Computed values

DFT (r2SCAN) run on PdNi2AgIn6 (space group Pm) finished: volume = 19.4 A^3/atom